DFT results

According to rSCAN, Se$_{In}$ in delafossite silver indium oxide (1-in-7 replacement) (remark: doubtful: it includes the strain energy of another functional's geometry) has a substitution energy E$_{sub}$ of 5.05 eV.
At the PBEsol level, neutral V$_{Al}$ (next to 2 As and 2 P) in monoclinic ordered AlP$_{0.5}$As$_{0.5}$ (#5) (36-atom simulation cell) (remark: doubtful: the cell, or its vacuum, may be too small for this result) shows a total spin moment m$_s$ of the cell of 0.997 μ_B and a largest on-site spin moment of 0.129 μ_B.
According to PET-OMat-S (machine-learned potential), a neutral P-on-Be antisite in NaBeP (P63/mmc) (54-atom cell, from the pure elements) has an E$_f$ of 1.45 eV.
According to PET-OMAD-S (machine-learned potential), LiSrP (Pnma) has a ΔE$_f$ of -1.01 eV atom⁻¹.
According to r2SCAN, a neutral La vacancy (site 2 of 2) in CaLa3Te4 (P63/mmc) (64-atom cell) has a N(E) within ~0.4 eV of E$_F$ of 0.535 states/eV per atom.
At the PBEsol level, trigonal Mg$_3$LaAl$_8$ (#156) shows a N(E) within ~0.4 eV of E$_F$ of 0.418 states/eV per atom, a G$_H$ of 33.89 GPa, an E$_{Hill}$ of 86.69 GPa, an elastic stiffness c11 of 107.1 GPa, an elastic stiffness c12 of 42.13 GPa and an elastic stiffness c13 of 42.04 GPa.
At the r2SCAN+SOC level, neutral N$_{i}$ in monoclinic iridium (#12) (27-atom simulation cell) shows a N(E) within ~0.4 eV of E$_F$ of 0.970 states/eV per atom.
At the PBEsol level, monoclinic PtNi$_3$Si$_4$ (#11) shows a ΔE$_f$ of -0.62 eV atom⁻¹.
At the SevenNet-l3i5 (machine-learned potential) level, Cd2SeTe (I-42d) shows an incompressibility of 37 GPa.
According to LDA, Pb substituting for In (site 2 of 3) in InGaN2 (Pm) (1 in 6) (remark: doubtful: it includes the strain energy of another functional's geometry) has a substitution energy E$_{sub}$ of 2.11 eV.
According to MACE-MPA-0 (machine-learned potential), rhombohedral La$_8$SbAs$_4$S$_3$ (#166) has a V/N of 28.7 A^3/atom.
According to r2SCAN+SOC, Au$_{Zr}$ in rhombohedral Al$_4$Zr$_2$C$_5$ (#166) (1-in-8 replacement) has a N(E) within ~0.4 eV of E$_F$ of 0.196 states/eV per atom.